First-principles data

With LAK on r2SCAN geometries, we obtain for an O atom (bonded to 2 In and 1 Zn; 3.38 Å from the defect) at interstitial H (charge -1; as H on metal; nearest metals Zn at 1.7 Å, Zn at 1.8 Å, Zn at 3.5 Å, Ga at 3.6 Å and In at 3.7 Å) in InGaZnO$_4$ (amorphous, low density, 5.24 g/cm³) (remark: such values missed their lab check; a learned potential made the glass; usually not the lowest form at this charge; includes a lasting rearrangement of the glass) a quadrupole coupling C_Q of ¹⁷O of 4.81 MHz.
With r2SCAN with semicore states, we obtain for an O atom (bonded to 4 In at 2.20 to 2.44 Å) in amorphous In-Ga-Zn oxide (In:Ga:Zn = 10:1:1) (defect-free, quenched sample 2) (remark: such values missed their lab check; a learned potential made the glass; the sign means little, as η is near 1) a quadrupole coupling C_Q of ¹⁷O of 2.63 MHz.
With LAK on r2SCAN geometries, we obtain for an O atom (bonded to 1 Ga and 2 Zn; 2.37 Å from the defect) at interstitial H (charge -1; as H on metal; nearest metals In at 1.7 Å, Zn at 2.3 Å, Ga at 3.0 Å, In at 3.4 Å and In at 3.4 Å) in non-crystalline In–Ga–Zn oxide with [In]:[Ga]:[Zn] = 2:1:1 (remark: such values missed their lab check; a learned potential made the glass; usually not the lowest form at this charge) a quadrupole coupling C_Q of ¹⁷O of 6.03 MHz.
Calculations on an O atom (bonded to 3 Ga at 1.87 to 1.98 Å) in amorphous Ga-Zn oxide (Ga:Zn = 5:1) (defect-free, quenched sample 1) with r²SCAN (remark: such values missed their lab check; a learned potential made the glass) yield a quadrupole coupling C_Q of ¹⁷O of 3.74 MHz and a field-gradient asymmetry η of 0.89.
With LAK on r2SCAN geometries, we obtain for an O atom (bonded to 3 Ga; 3.48 Å from the defect) at interstitial H (charge -1; as a hydroxyl; nearest metals Ga at 2.3 Å, Ga at 2.4 Å, In at 2.6 Å, Ga at 2.8 Å and Ga at 3.0 Å) in amorphous In-Ga oxide (In:Ga = 1:5) (remark: such values missed their lab check; a learned potential made the glass; metals trap two of the electrons, and in HSE06 such forms are almost never as stable as charge +1) a quadrupole coupling C_Q of ¹⁷O of 5.91 MHz.
With HSE06 on r2SCAN geometries, we obtain for an O atom (bonded to 1 In and 2 Zn; 2.06 Å from the defect) at an O vacancy holding two H (charge +2; as one H on metal and a hydroxyl; the missing O was bonded to 1 Ga and 2 Zn; nearest metals Ga at 1.8 Å, Zn at 1.9 Å, Zn at 2.9 Å, Ga at 3.3 Å and Zn at 3.4 Å) in amorphous In-Ga-Zn oxide (In:Ga:Zn = 1:1:4) (remark: such values missed their lab check; a learned potential made the glass) a quadrupole coupling C_Q of ¹⁷O of -3.60 MHz.
Calculations on an O atom (bonded to 2 Ga and 1 Zn; 3.52 Å from the defect) at interstitial H (charge +1; as a hydroxyl; nearest metals Zn at 2.2 Å, Zn at 2.5 Å, Zn at 2.5 Å, In at 2.7 Å and Zn at 3.1 Å) in amorphous In-Ga-Zn oxide (In:Ga:Zn = 1:1:2) with LAK on r2SCAN geometries (remark: such values missed their lab check; a learned potential made the glass) yield a quadrupole coupling C_Q of ¹⁷O of 4.34 MHz.
Calculations on an O atom (bonded to 2 In and 1 Ga; 3.78 Å from the defect) at interstitial H (charge +1; as a hydroxyl; nearest metals In at 2.7 Å, In at 2.7 Å, In at 2.8 Å, In at 3.0 Å and In at 3.1 Å) in amorphous In-Ga-Zn oxide (In:Ga:Zn = 4:1:1) with r²SCAN (remark: such values missed their lab check; a learned potential made the glass; the structure isn't a minimum in HSE06; includes a lasting rearrangement of the glass) yield a quadrupole coupling C_Q of ¹⁷O of 3.98 MHz and a field-gradient asymmetry η of 0.40.